Simulation summary

When ZrNb3C4 (R-3m) (-1% isotropic strain within the (0001) plane) is calculated with DFT-PBEsol, the electronic DOS in a window of about ±0.2 eV centered on the Fermi energy is 0.316 states/eV per atom, the strain energy is 4.338 meV/atom and the mean in-plane normal stress in the tension-positive convention is -5.988 GPa.
We ran rSCAN on orthorhombic PtGe (+0.75% isotropic strain within the (001) plane) and found that its electronic DOS in a window of about ±0.2 eV centered on the Fermi energy is 0.225 states/eV per atom.